First-principles data

With r2SCAN meta-GGA, we obtain for a (011) slab of monoclinic CdZnNH2F3 [P21, #4] a γ_surf of 0.48 J m⁻².
With r2SCAN meta-GGA, we obtain for the (111) surface of Ag7NiAl7SiTe16 [P2] (no spin) a γ_surf of 0.35 J m⁻².
Calculations on the (112) surface of GaAlSe3 [Cm] with r2SCAN meta-GGA (remark: may be polar) yield a γ_surf of 0.45 J m⁻².
With r2SCAN meta-GGA, we obtain for the (102) surface of RbCuTe [Cmcm] a γ_surf of 0.15 J m⁻².
With r2SCAN meta-GGA, we obtain for a (10-12) slab of trigonal AlZnAg [P-3m1, #164] a γ_surf of 0.82 J m⁻².
With r2SCAN meta-GGA, we obtain for a (0001) slab of rhombohedral Zn3LaAs3 [R-3, #148] a γ_surf of 0.58 J m⁻².
With r2SCAN meta-GGA, we obtain for the (201) surface of AlSbSiO6 [P42nm] (remark: may be polar) a γ_surf of 1.53 J m⁻².
Calculations on a (110) slab of monoclinic NaSb3O8 [P21/c, #14] with r2SCAN meta-GGA (remark: may be polar) yield a γ_surf of 1.34 J m⁻².
With r²SCAN+rVV10, we obtain for a (102) slab of tetragonal ScMg2CuTe4 [I-4, #82] a γ_surf of 0.47 J m⁻².
Calculations on a (001) slab of tetragonal Ru15Sr8As16 [P-4m2, #115] with r2SCAN meta-GGA yield a γ_surf of 0.73 J m⁻².
Calculations on a (116) slab of tetragonal In2CuPt2Hf3Sb [I-4m2, #119] with r2SCAN meta-GGA yield a γ_surf of 1.85 J m⁻².
Calculations on the (001) surface of ScPt5Ge [P4/mmm] with r2SCAN meta-GGA yield a γ_surf of 1.16 J m⁻².
With r2SCAN meta-GGA, we obtain for a (201) slab of orthorhombic Cu2CoTi [Pmmn, #59] a γ_surf of 2.01 J m⁻².
With r2SCAN meta-GGA, we obtain for a (311) slab of cubic GaOsSc2 [Fm-3m, #225] a γ_surf of 1.75 J m⁻².
With r2SCAN meta-GGA, we obtain for a (111) slab of orthorhombic Al2ScBO6 [Pnma, #62] a γ_surf of 1.69 J m⁻².
With r²SCAN+rVV10, we obtain for a (0001) slab of hexagonal Cs2C9 [P6/mmm, #191] a γ_surf of 0.23 J m⁻².
With r²SCAN+U+rVV10, we obtain for the (10-17) surface of AgFe(CO3)(SeO3) [R3] a γ_surf of 0.53 J m⁻².
With r2SCAN meta-GGA, we obtain for a (011) slab of orthorhombic Co2FeB [Pnma, #62] a γ_surf of 2.67 J m⁻².
With r²SCAN+rVV10, we obtain for the (10-2) surface of YCdAsSe [C2/m] a γ_surf of 0.66 J m⁻².
Calculations on a (100) slab of orthorhombic Al5O3N3 [Pmm2, #25] with r2SCAN meta-GGA yield a γ_surf of 2.34 J m⁻².
Calculations on the (10-12) surface of TaC [P63/mmc] with r2SCAN meta-GGA yield a γ_surf of 2.41 J m⁻². In the lab, TaC (phase not stated) shows a mean surface energy of 1.29 J/m² (1373 K).
Calculations on a (11-20) slab of hexagonal PbPd5 [P6/mmm, #191] with r2SCAN meta-GGA (remark: perhaps lowered by a distortion) yield a γ_surf of 0.84 J m⁻².
With r2SCAN meta-GGA, we obtain for a (10-10) slab of hexagonal Ca2BaH5F [P-62m, #189] a γ_surf of 0.45 J m⁻².
With r2SCAN meta-GGA, we obtain for the (411) surface of V5Si3 [I4/mcm] a γ_surf of 2.63 J m⁻².